Simulation summary

We ran r2SCAN on L10 MnIr (P4/mmm) and found that its elastic shear modulus is 151 GPa and its E-modulus is 370 GPa.

We ran r2SCAN on MgMnN2 (Pnma) and found that its elastic shear modulus is 70 GPa and its E-modulus is 183 GPa.

When Li₂C₂O₄·8H₂O (P1̄) is calculated with r²SCAN+rVV10, the elastic shear modulus is 15 GPa and the E-modulus is 39 GPa.

When BeBH4 (C2/m) is calculated with r2SCAN, the elastic shear modulus is 7 GPa and the E-modulus is 17 GPa.

When chromium(II,III) oxide (Cr₃O₄) (I4₁/amd) is calculated with r²SCAN+U, the elastic shear modulus is 73 GPa and the E-modulus is 191 GPa.

We ran r2SCAN on Ba₄Ca₃MgSi₄ (Pm) and found that its elastic shear modulus is 20 GPa and its E-modulus is 50 GPa.

We ran r2SCAN on BaY₂MnHPO₂F₂ (R3m) and found that its elastic shear modulus is 37 GPa and its E-modulus is 97 GPa.

We ran r2SCAN on YVGe (I4/mmm) and found that its elastic shear modulus is 62 GPa and its E-modulus is 151 GPa.

We ran r2SCAN on Sr2CoPd2Si (C2/m) and found that its elastic shear modulus is 28 GPa and its E-modulus is 75 GPa.

When Fe₃Co₂Ni (P4/mmm) is calculated with r2SCAN, the elastic shear modulus is 71 GPa and the E-modulus is 189 GPa.

We ran r²SCAN+U on PbFe₂TeO₆ (Cmc2₁) and found that its elastic shear modulus is 46 GPa and its E-modulus is 117 GPa.

We ran r2SCAN on CsMn₈GaGeSe₄ (P4/mmm) and found that its elastic shear modulus is 15 GPa and its E-modulus is 37 GPa.